First-principles data

Crystal & Space group & System & Method & Remark & Isotropic ¹²⁵Te hyperfine coupling a [MHz] & Anisotropic ¹²⁵Te hyperfine constant b (A∥ = a + 2b) [MHz] \\
\hline
zinc-blende gallium monoarsenide & No. 216 & oxygen at the arsenic position neighboring tellurium at the arsenic position (O$_\text{As}$–Te$_\text{As}$), charge +1, spin 1/2, about C1 symmetry, nucleus: Te with 4 Ga at 2.67 to 2.74 Å, part of the defect, 4.58 Å from the atom with the most spin & DD-PBE0 on HSE06 geometries & this charge is never the stable one; the isotropic part lacks core polarization & -1.83 & -10.0 \\